Calculated properties

gas-phase reaction SnH3(NiPr2) → SnH2 + HNiPr2 by PBE0-D3(BJ) => modulus of the imaginary harmonic frequency of the transition structure 1315 1/cm, Sn···H separation in the TS structure for the bond undergoing scission 1.769 Å, Sn···N separation in the TS structure for the bond undergoing scission 2.175 Å, internuclear distance of the partially formed N-H bond in the activated complex 1.638 Å
amorphous In-Ga-Zn-O (In:Ga:Zn = 1:1:2), Zn atom (bonded to 4 O at 1.91 to 2.09 Å), defect-free quenched configuration #5 by r2SCAN meta-GGA (remark: such values missed their lab check; a learned potential made the glass) => ⁶⁷Zn quadrupolar coupling constant C_Q -21.8 MHz, EFG asymmetry parameter η 0.45
amorphous In-Ga-Zn-O (In:Ga:Zn = 1:2:1), O atom (bonded to 1 In, 2 Ga and 1 Zn; 2.48 Å from the defect) at an O vacancy holding one H (charge +1; as H on metal; the missing O was bonded to 1 Ga and 3 Zn; nearest metals Zn at 1.7 Å, Zn at 1.9 Å, Zn at 2.1 Å, Ga at 2.7 Å and In at 3.5 Å) by HSE06 on r²SCAN geometries (remark: such values missed their lab check; a learned potential made the glass; the sign means little, as η is near 1) => ¹⁷O quadrupolar coupling constant C_Q -2.47 MHz
MFM capacitor at 0 V (ferroelectric: tetragonal P4mm PbTiO₃ (001), both electrodes: Pt (001)), 17 cation planes thick, ending in TiO2, fcc Pt strained to fit the film, abrupt single-domain model, with Nb in place of all the outermost cations at its top interface, polarized toward the top interface, planes counted from the interface that the polarization points away from by r²SCAN+rVV10 (remark: not checked against measurements) => out-of-plane polar shift between the cation and anion sublattices at cation layer 7 0.33 Å, out-of-plane polar shift between the cation and anion sublattices at cation layer 8 0.46 Å, out-of-plane polar shift between the cation and anion sublattices at cation layer 9 0.34 Å, out-of-plane polar shift between the cation and anion sublattices at cation layer 10 0.46 Å, out-of-plane polar shift between the cation and anion sublattices at cation layer 11 0.33 Å, out-of-plane polar shift between the cation and anion sublattices at cation layer 12 0.46 Å
α-Ga₂O₃ (R3̄c), point defect Pb_{Ga}, dopant-favourable growth limit, (Δμ_Pb, Δμ_Ga) = (-1.47, -3.53) eV with respect to the elements by r²SCAN with HSE06 band edges (remark: not checked against measurements) => defect formation energy ΔH_D,q (q = +1, E_F = E_V) -0.86 eV, defect formation energy ΔH_D,q (q = 0, E_F = E_V) 2.72 eV, defect formation energy ΔH_D,q (q = -1, E_F = E_V) 6.35 eV, formation energy with the Fermi level at midgap 1.46 eV
gaseous SiFBrI2, name: bromofluorodiiodosilane by binary-encounter-Bethe (BEB) theory on Hartree-Fock orbitals with an ωB97M-V threshold (remark: not checked against measurements) => total EI cross section (70 eV) 16.5 Å², total EI cross section (100 eV) 15.4 Å², total EI cross section (200 eV) 11.6 Å², total EI cross section (500 eV) 6.59 Å², total EI cross section (1000 eV) 3.94 Å²
the gas-phase dissociation WCl2(NH2) → WCl2 + NH2 by PBE0-D3(BJ)//ωB97X-D3(BJ) (remark: not checked against measurements; a ground state's spin is unsure) => bond strength (BDE, 0 K) 4.23 eV
the reaction Al(N(CH3)2)2(Me-amd)* → Al(N(CH3)2)(Me-amd)* + N(CH3)2* on Al/Ni-terminated NiAl(110), Me-amd: N,N'-dimethylacetamidinate by rev-vdW-DF2 (remark: this method missed its lab check) => forward barrier E_a,fwd, referenced to the adsorbed reactant 0.33 eV, transition-state energy relative to the gas-phase reactant -1.98 eV
CoSi (P2₁3), freestanding 0.76-nm-thick (111)-oriented thin film, 12 atomic layers thick, inequivalent surfaces, Co termination on top, cleaved 0.71 Å above the next Si plane, current in the [101̄] direction at 300 K by PBEsol on rescaled r²SCAN geometries (remark: not checked against measurements; functionals differ widely on its moments) => Sharvin conductance per unit width with E_F shifted by -0.2 eV 3.02 G₀/nm, Sharvin conductance per unit width with E_F shifted by -0.1 eV 2.92 G₀/nm, Sharvin conductance per unit width with E_F shifted by +0.1 eV 2.41 G₀/nm, Sharvin conductance per unit width with E_F shifted by +0.2 eV 2.32 G₀/nm
film of SiO₂ on (110) Si₀.₇₅Ge₀.₂₅ fully strained to Si, Si atom (bonded to 1 H at 1.65 Å, 3 Si at 2.33 to 2.34 Å and 1 Ge at 2.56 Å; bonded to the added H; 8.5 Å into the Si0.75Ge0.25 from the interface) at interstitial H (charge -1; 8.5 Å into the Si0.75Ge0.25 from the interface) in a stack by HSE06 ΔSCF (remark: atoms' shifts narrowly missed their lab check; one small model of the interface; the frozen core made Si's shifts 12% too large in test molecules) => ΔBE(Si 2p) vs. the interior average of defect-free Si₀.₇₅Ge₀.₂₅ -0.46 eV
amorphous In-Ga-Zn-O (In:Ga:Zn = 1:3:2), Ga atom (bonded to 4 O; 1.90 Å from the defect) at an O vacancy (charge +2; the missing O was bonded to 3 Ga; nearest metals Ga at 1.9 Å, Ga at 1.9 Å, Ga at 2.4 Å, Zn at 2.7 Å and Zn at 3.1 Å) by LAK on r²SCAN geometries (remark: such values missed their lab check; a learned potential made the glass) => ⁷¹Ga QCC (C_Q) 26.2 MHz
dissociative attachment process e + TaI₅ → I⁻ + TaI₄ in the gas phase by ωB97M-V//ωB97X-D3(BJ) (remark: not checked against measurements) => 0 K thermochemical threshold energy -1.26 eV
InGaZnO₄ (amorphous), O atom (bonded to 1 In and 3 Zn; 3.68 Å from the defect) at interstitial H (charge -1; as a hydroxyl; nearest metals Ga at 2.3 Å, Ga at 2.5 Å, Zn at 2.8 Å, In at 2.9 Å and In at 3.0 Å) by r2SCAN meta-GGA (remark: such values missed their lab check; a learned potential made the glass; it may ionize in a larger cell; metals trap two of the electrons, and in HSE06 such forms are almost never as stable as charge +1; includes a lasting rearrangement of the glass) => ¹⁷O quadrupolar coupling constant C_Q 1.86 MHz, EFG asymmetry parameter η 0.65
polar orthorhombic (Pca21) Hf0.5Zr0.5O2 with Ti on 3.12% of the cation sites, stress-free, one quasi-random Zr16Hf15TiO64 cell, single domain, axis 1 the long one and 3 along the polarization as counted from fluorite by r²SCAN+rVV10 (remark: not checked against measurements) => piezoelectric modulus e33 -1.66 C/m2, piezoelectric modulus e31 -2.00 C/m2, piezoelectric modulus e32 -1.87 C/m2, piezoelectric modulus e15 -0.34 C/m2, piezoelectric modulus e24 0.68 C/m2
initially bare amorphous HfO2, after replacing 7.5 O per nm² by S, reaction O(surface) + 1/2 S2(g) → S(surface) + 1/2 O2(g), 1.20 nm² cell by r²SCAN+rVV10 (remark: not checked against measurements; a rebuilt layer, which a real surface needn't reach; one patch of a glass that a learned potential made; the slab may be too thin) => integral reaction energy at this coverage, averaged from zero coverage 2.05 eV
TiN (100), bare, phenylphosphonic acid adsorbed, simulation cell cross-section 1.16 nm² by r²SCAN+rVV10 (remark: not checked against measurements) => molecular E_ads, negative for exothermic adsorption -2.18 eV